Calculated properties

| formula | case | functional | remark | ⁷¹Ga NMR quadrupolar coupling parameter C_Q [MHz] |
|---|---|---|---|---|
| non-crystalline InGaZnO4 formed by cooling at 270 kelvin per picosecond | Ga atom (bonded to 5 O at 1.90 to 2.02 Å), pristine, quenched model 6 | HSE06 on r2SCAN geometries | such values missed their lab check; a learned potential made the glass | 19.0 |